Computed values

formula	symmetry	method	largest atomic moment [μB]	size of the spin polarisation at Fermi level [%]
Zr₃FeSb₅	P6̄2m	r2SCAN	3.07	31